First-principles data

compound	space group	system	functional	mean electron effective mass [electron masses]
K3Mg2F7	I4/mmm	-1% biaxial strain in the (001) plane	GGA-PBEsol	0.56
cubic RuMg2H6	Fm-3m, cubic	+2% uniaxial strain along [111]	r²SCAN	0.71